Simulation summary

crystal & symmetry & case & method & remark & result & experiment \\
\hline
monoclinic CaNb$_3$O$_8$ & Cm, monoclinic & neutral vacant Nb site (VNb) (site 2 of 3), calculated in a cell of 36 atoms & PBEsol & - & density of states within about 0.4 eV of the Fermi level 0.000 states/eV per atom & - \\
monoclinic InGa$_2$AlAs$_4$ & C2/m, monoclinic & neutral Al on the Ga site (AlGa), calculated in a cell of 32 atoms & v2-sregTM & - & density of states within about 0.4 eV of the Fermi level 0.356 states/eV per atom & - \\
Y2Pt5Cu5 & Pmmm & neutral Pt-on-Cu antisite (next to 3 Cu and 5 Pt), 24-atom cell & r2SCAN & - & density of states within about 0.4 eV of the Fermi level 0.390 states/eV per atom & - \\
monoclinic Ca$_3$PdZn$_8$ & C2/m, monoclinic & (100) surface, film thickness 8.7 Å & optB88-vdW & - & work function 2.56 eV & - \\
cubic V$_4$SiSe$_8$ & F$\bar{4}$3m, cubic & - & PBEsol & - & volume 19.0 Å³/atom & - \\
tetragonal Cs$_2$MgBr$_4$ & I4/mmm, tetragonal & - & HSE06 & - & elastic constant C44 4.22 GPa; Poisson's ratio (Hill average) 0.295; longitudinal speed of sound in a polycrystal 2.542 km/s; transverse speed of sound in a polycrystal 1.371 km/s; elastic Debye temperature 135.9 K & - \\
MgGaAlSe3Te & P1 & - & r2SCAN & - & mean electron effective mass 0.24 m_e & - \\
tetragonal SrAu$_2$Al$_2$ & P4/nmm, tetragonal & - & OFR2 & - & density of states within about 0.4 eV of the Fermi level 0.470 states/eV per atom & - \\
rhombohedral AgCl & R3m, rhombohedral & - & MS1 & - & theoretical widest gap near the Fermi level 1.577 eV; theoretical gap between filled and empty levels 1.577 eV & AgCl (phase not stated): band gap 3.2 eV (50 K) \\
trigonal HgZn$_5$S$_5$Se & P3m1, trigonal & Te atom occupying a S lattice site (TeS) (site 5 of 5), sublattice concentration 1/20 & LDA & doubtful: it includes the strain energy of another functional's geometry & substitution energy 1.33 eV & - \\
A15 Nb$_3$Sn & Pm$\bar{3}$n, cubic & Sb atom occupying a Nb lattice site (SbNb), sublattice concentration 1/24 & OFR2 & doubtful: it includes the strain energy of another functional's geometry & substitution energy 0.41 eV & - \\
Ti4AuGaC2 & P-6m2 & neutral C vacancy, 32-atom cell & r2SCAN & doubtful: the average over energy may be far from the value at the Fermi level itself, and can even change the other way & density of states within about 0.4 eV of the Fermi level 0.603 states/eV per atom & - \\